First-principles data

FeNi5Pt2 in I4/mmm was studied in r²SCAN, where its Fe 3d orbital occupancy per atom equals 6.6, its centre of gravity of the occupied Fe 3d states with respect to the Fermi energy equals -3.61 eV, its Ni 3d orbital occupancy per atom equals 8.8, its centre of gravity of the occupied Ni 3d states with respect to the Fermi energy equals -2.20 eV, its Pt 5d orbital occupancy per atom equals 9.0 and its centre of gravity of the occupied Pt 5d states with respect to the Fermi energy equals -3.70 eV.

BaAu2SnSe3S in P1 was studied in r2SCAN+rVV10, where its elastic constant C45 equals -2.1 GPa, its elastic constant C46 equals 1.1 GPa and its elastic constant C56 equals 0.2 GPa.

Within r²SCAN, Zr3NiPdAuZn3 in No. 174 is found to have a formation energy from the elements of -0.53 eV per atom.

AgNi3(HPO4)2(PO4) in C2/c was studied in r2SCAN+U, where its Ag 4d orbital occupancy per atom equals 9.9, its Ag 4d-band center vs. VBM (occupied states) equals -1.23 eV, its Ni 3d orbital occupancy per atom equals 8.2, its Ni 3d-band center vs. VBM (occupied states) equals -3.06 eV, its H 1s orbital occupancy per atom equals 0.4 and its H 1s-band center vs. VBM (occupied states) equals -8.64 eV.

Sc2SnPo4 in No. 12 was studied in r2SCAN+rVV10, where its cell volume per atom equals 33.9 Å³/atom.

Within r²SCAN, CaPdF5 in No. 15 is found to have an electron band mass of 3.00 mₑ.

CuCo2O4 in I41/amd was studied in r2SCAN+U, where its shortest Co–O bond length equals 1.90 Å and its shortest Cu–O bond length equals 1.93 Å.

Within r²SCAN, CaMn6AlGe5 in Cm is found to have a DOS(E_F) of 0.40 per eV per atom.

In3Bi in No. 123 was studied in r2SCAN+rVV10, where its wavelength of the dip in reflectivity equals 580 nm and its reflectance at the dip equals 76 %.

Within r2SCAN+rVV10, BaZrH2Cl8 in No. 2 is found to have an electron density-of-states effective mass of 3.6 mₑ, a CB effective density of states at 300 K of 1.7e+20 cm^-3, an energy distance from the lowest conduction band to the next of 0.19 eV, an effective mass of holes of 3.7 mₑ, a valence band DOS mass of 7.4 mₑ and a hole effective density of states (Nv) at 300 K of 5e+20 cm^-3.

Within HSE, MnP2O7 in No. 2 is found to have a largest unsigned sphere-projected magnetic moment among manganese sites of 2.59 μ_B.

Within r2SCAN+rVV10, La4GeAsS2 in No. 10 is found to have a modulus of rigidity (G) of 43.1 GPa, a Young's modulus (Y) of 108 GPa, a lateral contraction ratio ν of 0.25, a ρ_calc of 5.73 g/cm^3, a bulk modulus (K) of 73.0 GPa and a universal anisotropic index of 1.0.